## TaSi2 [P6222, hexagonal], K(Si)
optB86b-vdW on r2SCAN geometries results
remark: not checked against measurements
solution energy (against bulk K and bulk Si): 6.13 eV

## (101)-oriented alpha-cristobalite SiO2 with a silanol number of 4.9 OH/nm2 (all single silanols), reaction Zr-O-H* + Zr(NMe2)4 → Zr-O-Zr(NMe2)3* + HNMe2 (next cycle's ligand exchange; following O-H* + ZrCl4 → O-ZrCl3* + HCl and then O-ZrCl3* + H2O → O-ZrCl2(OH)* + HCl and then O-ZrCl2(OH)* + H2O → O-ZrCl(OH)2* + HCl and then O-ZrCl(OH)2* + H2O → O-Zr(OH)3* + HCl; the grafted Zr is bonded to one O and one OH of the surface), periodic cell with a 1.63 nm² cross section
r2SCAN+rVV10 results
remark: not checked against measurements
adsorption energy before reaction (negative if bound): -2.16 eV
reaction energy (from the separated reactants to the separated products): -1.64 eV
reaction energy (from the separated reactants to the separated products, at the best site found): -1.80 eV
reaction energy (from the separated reactants to the adsorbed products, before desorption): -3.03 eV
desorption energy of the gaseous product: 1.39 eV

## HfN [Fm-3m, cubic], vanadium on a hafnium site at a coherent twin boundary on (111) passing through the cation plane
DFT-r2SCAN results
magnetic moment of V (on the site nearest the fault plane): 1.17 μB
magnetic moment of V (far from the fault): 1.99 μB

## clean Rh(111), band of the C-H stretch of CH bonded to two C and Rh (the higher in wavenumber of 2 such; 4 modes per cell) at the reacting site after the step RuCp2 → Ru(C5H5)* + C5H5*, lateral cell size 1.0 nm²
DFT-PBEsol results
remark: the product may have lower forms
mean length of the stretching bonds: 1.095 Å

## amorphous Ga-Zn oxide (Ga:Zn = 1:1), O atom (bonded to 2 Ga and 1 Zn; 3.30 Å from the defect) at interstitial H (charge -1; as H on metal; nearest metals Ga at 1.6 Å, Ga at 2.5 Å, Zn at 2.7 Å, Ga at 2.8 Å and Zn at 3.0 Å)
LAK on r2SCAN geometries results
remark: such values missed their lab check; a learned potential made the glass; usually not the lowest form at this charge; includes a lasting rearrangement of the glass
quadrupole coupling C_Q of ¹⁷O: 4.25 MHz

## bare Ta(110), ordered monolayer of the phosphonic acid C12H27O3P (R-PO(OH)2 → RPO3H* + ½ H2, R = dodecyl)
rev-vdW-DF2 results
remark: not checked against measurements; a small difference, which magnifies errors
reaction energy per added molecule (on going from 3.72 to 4.35 per nm², negative if favourable): -3.5 eV
reaction energy per added molecule (on going from 4.35 to 5.21 per nm², negative if favourable): -3.7 eV

## oxidative attack of H2O2 on the In–P bond of the In(OH)2(H2O)–PH2 cluster model of InP in water, multistep oxidation in 1 M etchant with 3 extra explicit solvent waters
ωB97M-V/C-PCM//B3LYP-D4 results
remark: this method missed its lab check; B3LYP-D4 and ωB97M-V disagree, so the saddle may be misplaced; probably too high, as this functional overestimates saddles with a long O-O bond; the metal has fewer neighbors than in many solids, so may react far more easily than its film; the metal may hold too few waters; ωB97M-V's barriers on metals are below measured ones
log10 of the Eyring rate per bond in s⁻¹ (25 °C, 1 mol/L of etchant): -10.1

## Ru [P63/mmc, hexagonal], interstitial H paired with interstitial N, supercell of 96 sites, pair distance 3.51 Å, 1 shared host neighbour, H with 6 and N with 6 neighbouring Ru
PBEsol on rescaled r2SCAN geometries results
remark: not checked against measurements
binding energy (positive if they attract): -0.052 eV

## w-AlN, Ge(Al)–Ge(Al) pair, charge -1, spin 1/2, about Cs symmetry, nucleus: N with 3 Al at 1.86 to 1.89 Å and 1 Ge at 2.03 Å, 4.34 Å from the atom with the most spin, mean of 2 alike
r2SCAN on HSE06 geometries results
remark: this charge is never the stable one
quadrupole coupling eQVzz/h of ¹⁴N: 1.21 MHz
net spin on the atom (in its Voronoi cell): 0.042 electrons

## aqueous-phase Ge–O bond scission by F⁻ in the Ge(OH)3-OSiH3 model cluster for the oxide of SiGe, 4 extra explicit H2O, [etchant] = 1 M, associative pathway
ωB97M-V/C-PCM//B3LYP-D4 results
remark: this method missed its lab check
Gibbs energy barrier at 25 °C (largest rise from the reactants or any minimum reached first): 54.7 kJ/mol
log10 of the Eyring rate per bond in s⁻¹ (25 °C, 1 mol/L of etchant): 3.2

## In-for-W substitution in amorphous W50Si20N30, mean across local environments, one per site
DFT-r2SCAN results
remark: not checked against measurements; a learned potential made the glass; only 1 site gave a value; sites were chosen for an easy hop of the host's atom
binding energy to a neighbouring W vacancy (positive if they attract): 0.73 eV
barrier to hop into a neighbouring W vacancy: 0.37 eV
activation energy of the vacancy hop relative to W's own (barrier difference less binding): -2.53 eV

## amorphous In-Ga-Zn oxide (In:Ga:Zn = 1:4:1), O atom (bonded to 3 Ga; 3.97 Å from the defect) at interstitial H (charge -1; as H on metal; nearest metals Ga at 1.6 Å, Ga at 1.8 Å, Zn at 2.8 Å, Ga at 3.1 Å and In at 3.2 Å)
LAK on r2SCAN geometries results
remark: such values missed their lab check; a learned potential made the glass; usually not the lowest form at this charge
quadrupole coupling C_Q of ¹⁷O: 5.92 MHz

## gaseous HNEtMe, name: ethylmethylamine
binary-encounter-Bethe (BEB) theory on G0W0 levels//ωB97X-D3(BJ) results
remark: not checked against measurements
total electron-impact ionization cross section at 10 eV: 0.134 Å²
total electron-impact ionization cross section at 12 eV: 0.417 Å²
total electron-impact ionization cross section at 15 eV: 1.38 Å²
total electron-impact ionization cross section at 20 eV: 3.93 Å²
total electron-impact ionization cross section at 30 eV: 7.82 Å²
total electron-impact ionization cross section at 50 eV: 11.0 Å²

## chlorine-passivated α-Al2O3(0001), 5.1 terminal Cl + 5.1 bridging OH per nm², C atom (in C2H5Zn; bonded to 3 H and C) of the adsorbed product of the step O-H* + ZnEt2 → O-ZnEt* + C2H6, adsorbed at an areal density of 0.73/nm²
r2SCAN on r2SCAN+rVV10 geometries results
remark: the product may have lower forms
Bader charge of C (ground state): 0.02 e
Bader charge of C (with the core hole, counting its charge): -1.12 e
adsorbate's gain of Bader electrons with the core hole (which overstates the charge transfer): 0.14

## gas-phase reaction MoH2Cp2 + Si(OH)(CH3)(OSiH3)2 → MoH(OSi(CH3)(OSiH3)2)Cp2 + H2, second reactant: a molecular model of a silanol beside a methyl; surface modeled: a low-k organosilicate
ωB97X-D3(BJ) results
Mo-O distance (new bond in the first product): 2.07 Å
Mo-O Mayer bond order (new bond in the first product): 0.62
Hirshfeld charge on the Mo in the first product: 0.51 e
H-H distance (new bond in the second product): 0.76 Å
H-H Mayer bond order (new bond in the second product): 1.00

## Al2O3/GaN(0001), O atom (bonded to 3 Al at 1.73 to 1.86 Å; 2.4 Å from the defect's centre; 3.4 Å into the amorphous Al2O3 from the interface at the N face (000-1) of GaN) at interstitial H (charge -1; 5.2 Å into the amorphous Al2O3 from the interface at the Ga face (0001) of GaN) in a stack
PBEsol ΔSCF on HSE06 geometries results
remark: atoms' shifts narrowly missed their lab check; one small model of the interface; the glass has partly ordered; atoms move off their sites
core-level O 1s binding-energy shift (relative to the same atom without the defect): -0.90 eV
initial-state part of the O 1s shift (relative to the same atom without the defect): -1.20 eV
final-state (screening) part of the O 1s shift (relative to the same atom without the defect): 0.30 eV

## adsorbed Ag monomer on Al(111) stretched biaxially by 1.5%
transition-state theory on RPBE with r2SCAN+rVV10's prefactor results
remark: not checked against measurements; only a scale, as the barrier is under 3 kT
rate per path of hopping in the easiest direction (25 °C): 8.4e+10 s⁻¹
rate per path of hopping in the easiest direction (100 °C): 1.5e+11 s⁻¹
rate per path of hopping in the easiest direction (250 °C): 2.8e+11 s⁻¹
rate per path of hopping in the easiest direction (400 °C): 4.1e+11 s⁻¹

## AlH(CH3)2* dissociation to AlH(CH3)* and CH3* on the Al-terminated Al3Ti(110) surface at a precoverage of 8.6 Br nm⁻², simulation cell of 1.4 nm² in the surface plane
harmonic transition-state theory on rev-vdW-DF2 results
remark: this method missed its lab check on clean surfaces' barriers; the layer has a lower arrangement that the search missed; the barrier may be far too high, as the path may not begin at the reactant's lowest pose; the surface itself rearranges; counts from the reactant's rearranged layer; may include a further rebuilding of the surface; only an estimate, as no saddle converged
log10 of the reaction probability per collision from the gas (300 °C, if the layer doesn't block it): -12.0

## BP (F-43m) with Sn on 1.56% of the B sites (6.7×10²⁰ cm⁻³), periodic array of neutral dopants, at the undoped r2SCAN lattice, no spin-orbit coupling
HSE06 on r2SCAN geometries results
remark: not checked against measurements
shift of the valence band edge on doping (aligned at the host's cores): 0.011 eV
spectral weight kept by the valence band edge: 97 %
share of the valence band edge on Sn: 1.9 %
shift of the conduction band edge on doping (aligned at the host's cores): -0.084 eV
spectral weight kept by the conduction band edge: 97 %
share of the conduction band edge on Sn: 3.1 %

## bare monoclinic ZrO2(-111), C atom (bonded to O and Co, and to O of the surface) of intact adsorbed dicobalt hexacarbonyl tert-butylacetylene, coverage 0.75 per nm²
r2SCAN ΔSCF on r2SCAN+rVV10 geometries results
remark: its lab check passed, but had no case like this; at best metastable, as a reacted form is lower; less sure, as electrons probably drifted into a level that the hole pulls down
core-level C 1s binding energy (from the vacuum level of the adsorbate-free surface, calibrated to one measured line): 292.05 eV

## 4H-SiC [P63mc], Ga on Si's site next to S on C's site, 4H polytype, charge 0, spin 1/2, on the hexagonal site of C and the hexagonal site of Si, about C1 symmetry, nucleus: C with 4 Si at 1.87 to 1.90 Å, 4.52 Å from the atom with the most spin
DFT-HSE06 results
remark: may not be the lowest state of this charge; the cell is far too small for this state; sensitive to the k-mesh; rough, as it's sensitive to the k-mesh
principal ¹³C hyperfine value (smallest in size): 34.8 MHz
principal ¹³C hyperfine value (middle in size): 35.4 MHz
principal ¹³C hyperfine value (largest in size): 36.9 MHz
core-polarization part of the isotropic ¹³C hyperfine coupling: 0.69 MHz

## pristine (100) face of MgO, ordered monolayer of the phosphonic acid C4H11O3P (R-PO(OH)2 → RPO3H* + H*, R = butyl, H* on a surface anion)
optB88-vdW on rev-vdW-DF2 geometries results
remark: not checked against measurements; a small difference, which magnifies errors
reaction energy per added molecule (on going from 3.25 to 3.79 per nm², negative if favourable): -2.0 eV

## reconstructed β-Si3N4(0001) surface, free of adsorbates, one impact of a neutral 5 eV H atom, incidence: normal, impact parameters: 1.78 Å (N, 0.8 Å deep) and 0.46 Å (Si, 1.9 Å deep), slab temperature: 0 K, depth origin: topmost host atom, positive downward
r2SCAN molecular dynamics results
remark: one trajectory, not a mean
kinetic energy of the slab (at 67.6 fs): 0.22 eV

## diffusion of subsurface C toward the W(100) surface, 1.2 C atoms/nm², from the most stable subsurface site within 2.15 Å of the surface to the most stable surface site
BEEF-vdW on rescaled rev-vdW-DF2 geometries results
remark: the same calculation in rev-vdW-DF2 missed its lab check
overall barrier (without zero-point energy): 0.65 eV